DFT results

anticotunnite dimagnesium silicide by time-dependent r²SCAN -> main peak of electron energy loss by TDDFT 13.6 eV
CeP₅ [P2₁/m] by time-dependent LDA -> main peak of electron energy loss by TDDFT 17.8 eV
LiBS4 [C2/c] by time-dependent LDA -> main peak of electron energy loss by TDDFT 20.2 eV
Rb₂LiAlCl₆ [Fm3̄m] by time-dependent LDA -> main peak of electron energy loss by TDDFT 22.9 eV